First-principles data

r2SCAN predicts that Mg2Cd2SeS3 in P1, #1 has a mean electronic relative permittivity of 4.979 and a long-wavelength refractive index (mean over directions) of 2.232.

r2SCAN+D4 predicts that Ga3TeSe2 in Cm has a computed band gap of 1.19 eV.

r2SCAN gives GaAlO3 in R-3 a volume of 9.1 Å³/atom.

PET-OMat-S (machine-learned potential) predicts that Ti6Mn4CoPd in I4/mmm has a shear modulus (Hill average) of 59.82 GPa, a Young's modulus (Hill average) of 160.5 GPa, an elastic constant C11 of 248.6 GPa, an elastic constant C12 of 146.7 GPa, an elastic constant C13 of 110.9 GPa and an elastic constant C33 of 287.7 GPa.